Simulation summary

According to HSE06, the Y_Al-Ge_Al associate in AlN (aluminum nitride) (charge 0, spin 1/2, about C1 symmetry, nucleus: N with 3 Al at 1.87 to 1.92 Å and 1 Ge at 1.95 Å, 1.95 Å from the atom with the most spin) (remark: this charge is never the stable one) has a smallest-magnitude principal value of the ¹⁴N hyperfine tensor of 57.2 MHz, a principal component of A(¹⁴N) with the second-largest magnitude of 57.3 MHz, a principal ¹⁴N hyperfine coupling constant of largest magnitude of 74.0 MHz and a core-polarization contribution to the ¹⁴N isotropic hyperfine coupling constant of -4.56 MHz.

According to HSE06, the Mg_B-Mg_B associate in h-boron nitride (at the measured lattice, charge -1, spin 1/2, about C1 symmetry, nucleus: N with 3 B at 1.42 to 1.47 Å, 2.45 Å from the atom with the most spin) (remark: this charge is never the stable one) has a smallest-magnitude principal value of the ¹⁴N hyperfine tensor of 7.25 MHz, a principal component of A(¹⁴N) with the second-largest magnitude of 7.43 MHz, a principal ¹⁴N hyperfine coupling constant of largest magnitude of 13.5 MHz and a core-polarization contribution to the ¹⁴N isotropic hyperfine coupling constant of -1.63 MHz.